* Ho2GeI2 (#166): HSE (remark: 4f levels left out) calculated minimum direct band gap 0.95 eV
* VCdCuO4 (#63): HSE calculated minimum direct band gap 2.43 eV, calculated electronic band gap Eg with SOC included 2.33 eV
* AlIn2BiSe6 (#15): r²SCAN+rVV10 calculated minimum direct band gap 1.61 eV, calculated electronic band gap Eg with SOC included 1.25 eV
* Sn2SrSe3 (#164): HSE calculated minimum direct band gap 0.79 eV, calculated electronic band gap Eg with SOC included 0.73 eV, calculated lowest direct energy gap with spin–orbit effects 0.73 eV
* Mo2YbNaO8 (#82): HSE calculated minimum direct band gap 4.20 eV
* monoclinic ZnCl2: HSE calculated minimum direct band gap 5.58 eV, calculated electronic band gap Eg with SOC included 5.56 eV
* Al2TlKCl8 (#148): r²SCAN+rVV10 calculated minimum direct band gap 5.82 eV, calculated electronic band gap Eg with SOC included 5.17 eV
* C12H12AgNO3S (#4): r²SCAN+rVV10 calculated minimum direct band gap 2.69 eV
* MgSr2TeO6 (#12): HSE calculated minimum direct band gap 4.58 eV, calculated electronic band gap Eg with SOC included 4.59 eV, calculated lowest direct energy gap with spin–orbit effects 4.59 eV
* TlFeP2O8 (#119): HSE calculated minimum direct band gap 3.37 eV, calculated electronic band gap Eg with SOC included 3.37 eV
* Re2CrO8 (#12): HSE calculated minimum direct band gap 1.18 eV, calculated electronic band gap Eg with SOC included 1.06 eV
* Ti2Ni3Li5O10 (#2): HSE calculated minimum direct band gap 1.96 eV